Calculated properties

r²SCAN+rVV10 gives a Fe atom occupying an Ir lattice site (Fe_Ir) (site 2 of 2) in Ir₃Ru (I4/mmm, no. 139) (1 out of 24) (remark: doubtful) a total spin magnetic moment of the cell of 2.912 μB.

DFT (LDA) gives HfTaSe2Te2 (P2/m) a theoretical bandgap energy of 0.0 eV.

DFT (r2SCAN) gives the (101) surface of Al₄FeMn (P4/mmm, no. 123) (5.6 Å thin film) a N(E) within ~0.2 eV of EF of 0.612 states/eV per atom, a spin polarisation near the Fermi level of -32.10 % and a largest local magnetic moment (spin contribution) of 3.283 μB.

DFT (PBEsol) gives a Sn atom occupying a Se lattice site (Sn_Se) in stannite CdCu₂GeSe₄ (I4̄2m, no. 121) (1 out of 16) a substitutional energy of 1.8 eV.

M05-2X gives a Si atom occupying a P lattice site (Si_P) in In₃O₈P₂ (I4̄3d, no. 220) (1 out of 8) a theoretical width of the largest electronic gap close to EF of 4.759 eV, a theoretical energy of the lowest unoccupied state relative to the highest occupied state of 0.000 eV, a total spin magnetic moment of the cell of 1 μB and a largest local magnetic moment (spin contribution) of 0.079 μB.

PET-OMAD-S (machine-learned potential) gives a Sn atom occupying a Pb lattice site (Sn_Pb) in O₂Pb (Pnma, no. 62) (1 out of 8) a substitutional energy of -2.3 eV.

PBEsol+DMFT predicts that CrMn₂Si (Fm3̄m, no. 225) has a theoretical bandgap energy of 0.0 eV.

PET-MAD-S 1.6 (machine-learned potential) predicts that neutral antisite vanadium on the Ta sublattice (site 1 of 3) in N₆NbTa₄V (P6̄, no. 174) (36-atom supercell, referenced to the pure elements) has an E_form of 0.2 eV.

optB88-vdW gives the (110) surface of Ru₂SiTi (Fm3̄m, no. 225) (14.7 Å thin film) a N(E) within ~0.2 eV of EF of 0.297 states/eV per atom.

DFT (r2SCAN) gives the (100) surface of AlBiO₄ (Cmmm, no. 65) (6.5 Å thin film) an avg. NN distance rNN of 1.922 angstrom, a slab thickness d between the centres of the outermost atoms of 5.836 angstrom and a separation of the closest pair of atoms of 1.787 angstrom.

hybrid DFT (HSE06) gives Al₃GaIn₂Sb₆ (Pm, no. 6) a theoretical width of the largest electronic gap close to EF of 1.051 eV and a theoretical energy of the lowest unoccupied state relative to the highest occupied state of 1.051 eV.

optB88-vdW gives RuAg6IrPd (Imm2) (remark: doubtful: it includes the strain energy of another functional's geometry) an enthalpy of formation of 0.4 eV atom⁻¹.

DFT (r2SCAN) gives W3Si5C8 (Pm) a N(E) within ~0.4 eV of EF of 0.331 states/eV per atom.

BEEF-vdW gives a neutral Sn-site vacancy (V_Sn) in Ag₇Sn (Fm3̄m, no. 225) (Sn-rich limit, 32-atom supercell) (remark: doubtful: it includes the strain energy of another functional's geometry) an E_form of 0.5 eV.

hybrid DFT (HSE06) predicts that a neutral interstitial N atom (Nᵢ) in Pd₁₂Sr (Immm, no. 71) (Pd-rich limit, 26-atom supercell) (remark: doubtful: it includes the strain energy of another functional's geometry) has an E_form of 1.3 eV.

hybrid DFT (HSE06) gives the (0001) surface of Ca₃N₃W (P6₃/m, no. 176) (5.0 Å thin film) (remark: doubtful: it includes the strain energy of another functional's geometry) a surface formation energy of 0.6 J/m^2.